* tetragonal Ca2Ru2O7 (I41/amd, No. 141): r2SCAN density of states within about 0.4 eV of the Fermi energy 0.648 states/eV per atom
* rhombohedral W3Mo2 (R-3m, No. 166), (0001) surface, 9.1 Å thin film: r2SCAN mean nearest-neighbour distance 2.566 Å, slab thickness d between the centres of the outermost atoms 7.613 Å, shortest interatomic distance d_min 2.453 Å
* trigonal Mn2AlO6 (P-31m, No. 162), (10-10) surface, 16.3 Å thin film: PBEsol net magnetic moment μ 0.56 μB per atom
* Cd8Se3Te5 (Cm), Mn substituting for Cd (site 5 of 5), 1 in 16: HSE12s calculated maximum bandgap in the neighbourhood of the Fermi energy 1.432 eV, calculated HOMO-LUMO gap 1.432 eV, net spin magnetization integrated over the cell 5 Bohr magnetons, largest atomic spin magnetic moment 4.645 Bohr magnetons